Calculations on MgTe2O5 (C2/c) with PBEsol yield a direction-averaged hole mass mh (harmonic mean) of 2.542 m₀.
Calculations on AlInCaSe4 (I-4) (+1% isotropic strain within the (100) plane) with r2SCAN yield a direction-averaged hole mass mh (harmonic mean) of 1.244 m₀, a total energy per atom referenced to zero strain of 0.629 meV/atom and an average in-plane normal stress (+ tensile, − compressive) of 0.383 GPa.